At the PBEsol + Landauer transport level, Co at the Σ7 (21-30)[0001] STGB in hcp Ru (substituted for Ru, areal solute concentration 3.28 atoms/nm²) (remark: the same calculation in r2SCAN missed its lab check on pure metals' clean boundaries; what a magnetic solute adds depends strongly on the functional; the functionals differ on the solute's moment; may not be converged) shows a specific resistance of one spin channel alone (spin up) of 1.11 fΩ m² and a specific resistance of one spin channel alone (spin down) of 1.27 fΩ m².

According to LAK on r2SCAN geometries, an O atom (bonded to 1 In and 2 Ga at 1.81 to 2.15 Å) in low-density amorphous InGaZnO₄ (5.53 g/cm³) (pristine structure from quench run 7) (remark: such values missed their lab check; a learned potential made the glass) has a quadrupole coupling C_Q of ¹⁷O of 5.13 MHz.

At the DFT-r2SCAN level, an O vacancy occupied by a single H atom in amorphous In-Ga-Zn-O (In:Ga:Zn = 5:1:3) (mean over sites, EF = Ec, versus ½O₂ and ½H₂) (remark: a learned potential made the glass; not checked against measurements; some of its traps are shallow in r2SCAN, and may ionise in a larger cell) shows a formation energy (charge -1) of 5.25 eV.

According to scalar-relativistic CCSD(T), the Tl–Bi pair (neutral atoms, isolated) (ΔE = E_pair − ΣE_atom, lowest electronic state identified) (remark: not checked against measurements; lacks spin-orbit coupling, which matters here) has an interaction energy (1.2 Å apart) of 183.3 eV, an interaction energy (1.3 Å apart) of 118.6 eV, an interaction energy (1.4 Å apart) of 77.08 eV, an interaction energy (1.5 Å apart) of 50.24 eV, an interaction energy (1.6 Å apart) of 32.72 eV and an interaction energy (1.8 Å apart) of 13.60 eV.

At the LAK + Boltzmann transport with a constant relaxation time level, KHg2-type Al₂Sr (geometry optimized at the r²SCAN level, axis convention a < c < b) (remark: the same calculation in r2SCAN missed its lab check on Hall coefficients for a constant mean free path; a component's sign depends on the scattering that is assumed; so anisotropic that a polycrystal's value can lie far from the mean) shows an ordinary weak-field Hall coefficient at 295 K (negative if electron-like) (field along a) of 9.62 ×10⁻¹⁰ m³/C, an ordinary weak-field Hall coefficient at 295 K (negative if electron-like) (field along b) of 29.5 ×10⁻¹⁰ m³/C, an ordinary weak-field Hall coefficient at 295 K (negative if electron-like) (field along c) of 15.3 ×10⁻¹⁰ m³/C and an ordinary weak-field Hall coefficient at 295 K (negative if electron-like) (averaged over directions) of 18.1 ×10⁻¹⁰ m³/C.

According to r2SCAN-D4/SMD//B3LYP-D4, the aqueous cleavage of the Ge-Ge bond of Ge(GeH3)(OH)2-GeH3 (a cluster model of germanium) by water (helped by NH3) (3 further explicit waters, etchant at 1 mol/L, associative path) (remark: this method missed its lab check) has a Gibbs energy of the reactant complex relative to the separated reactants (25 °C) of 10.9 kJ/mol, a Gibbs energy of the first intermediate relative to the separated reactants (adduct, 25 °C) of 44.6 kJ/mol, a Gibbs energy of the second transition state relative to the separated reactants (Ge-Ge breaks, 25 °C) of 85.0 kJ/mol, a Gibbs energy of the second intermediate relative to the separated reactants (with the bond broken and a new group on the center, 25 °C) of 73.3 kJ/mol, a Gibbs energy of the third transition state relative to the separated reactants (H transfer, 25 °C) of 81.2 kJ/mol and a Gibbs energy of the product complex relative to the separated reactants (25 °C) of 5.7 kJ/mol.

According to DFT-r2SCAN, an H on metal at an O vacancy holding one H (charge -1; with two electrons trapped on metals) in a-InGaZnO (In:Ga:Zn = 2:1:3) (remark: such values missed their lab check, which had only other elements; a learned potential made the glass; some sites may ionize in a larger cell; some sites include a lasting rearrangement of the glass; most sites are probably less stable than at charge +1) has a size of the quadrupole coupling C_Q of ²H (mean over 6 sites) of 0.064 MHz, a size of the quadrupole coupling C_Q of ²H (lowest of 6 sites) of 0.053 MHz, a size of the quadrupole coupling C_Q of ²H (highest of 6 sites) of 0.076 MHz and a scatter (1σ) of the size of the quadrupole coupling C_Q of ²H (over 6 sites) of 0.008 MHz.

According to HSE06 + Boltzmann transport with a constant mean free path, Chevrel-phase Mo₃Se₄ (structure optimized with r2SCAN) (remark: the same calculation in r2SCAN missed its lab check; this method found a gap on its coarse mesh, which may be false) has an apparent carrier density from the size of the mean Hall coefficient at 295 K of 0.236 ×10²² cm⁻³ and a Hall mobility at 295 K per nm of mean free path of 2.09 cm²/(V s).

At the transition-state theory on r2SCAN+rVV10 level, the reaction O-H* + SiH4 → O-SiH3* + H2 (first ligand exchange) on α-cristobalite SiO₂(101) with single silanols (one OH per surface Si) at 4.9 per nm² (surface supercell of 1.63 nm²) (remark: this method missed its lab check on barriers) shows a log10 of the rate of crossing the barrier in s⁻¹ (from the gas at 1 Torr, per free site, 100 °C) of -15.6, a log10 of the rate of crossing the barrier in s⁻¹ (from the gas at 1 Torr, per free site, 200 °C) of -11.8, a log10 of the rate of crossing the barrier in s⁻¹ (from the gas at 1 Torr, per free site, 300 °C) of -9.4, a log10 of the rate of crossing the barrier in s⁻¹ (from the gas at 1 Torr, per free site, 400 °C) of -7.6, a log10 of the rate constant of crossing the barrier in s⁻¹ (from the adsorbed state, 100 °C) of -9.1 and a log10 of the rate constant of crossing the barrier in s⁻¹ (from the adsorbed state, 200 °C) of -4.9.

According to DFT-r2SCAN, a Zn atom (neighbours O at 1.89, 1.98 and 1.98 Å; nearest metal Ga at 2.75 Å; 1.84 Å from the defect) at an O vacancy (charge +1; the missing O was bonded to 1 In, 1 Ga and 2 Zn; nearest metals Zn at 1.8 Å, Ga at 1.9 Å, In at 2.2 Å, Zn at 2.4 Å and In at 3.4 Å) in a-InGaZnO (In:Ga:Zn = 1:1:2) (remark: not checked against measurements; a learned potential made the glass; it may ionize in a larger cell; the isotropic part lacks core polarization; this form is never the stable one in HSE06) has an isotropic ⁶⁷Zn hyperfine coupling of 47.2 MHz, a principal ⁶⁷Zn hyperfine value (smallest in size) of 38.6 MHz, a principal ⁶⁷Zn hyperfine value (middle in size) of 43.3 MHz and a principal ⁶⁷Zn hyperfine value (largest in size) of 59.7 MHz.

According to RPBE//r2SCAN+rVV10, the reaction C (adatom) + Si (top layer) → C (top layer) + Si (adatom) (an adatom's exchange into the top layer) on clean Si(001)-(2×1) (surface supercell of 2.36 nm²) (remark: not checked against measurements) has a reaction energy of -0.47 eV.

At the scalar-relativistic Hartree-Fock level, the He–Sb pair (neutral atoms, isolated) (for the lowest-energy unrestricted determinant found) (remark: unlike r2SCAN's) shows a net number of unpaired spins (1.8 Å apart) of 3.